According to transition-state theory on optB88-vdW//r2SCAN+rVV10 (no better than guessing on published processes), the initial uptake of RuO4 after the inhibitor butylphosphonic acid (100 Pa; a full layer wherever it stays) on Ru(0001) (clean) vs. a-SiO₂ (4.1 OH nm⁻²) (gas-phase precursor at a pressure of 10 Pa) (remark: r2SCAN+rVV10 missed its lab check on sticking probabilities; first steps on ideal surfaces, not a film's selectivity; one patch of a glass that a learned potential made; the limits are for a further step that takes 1 s or no time; the slab has a lower form; this approach missed its lab check on selectivity; uptake on Ru(0001) may be too low) has a lower bound on the orders of magnitude by which uptake is faster on Ru(0001) than on SiO₂ at 150 °C of 1.7 and an upper limit of the common logarithm of the uptake rate on Ru(0001) divided by that on SiO₂, 150 °C of 9.3.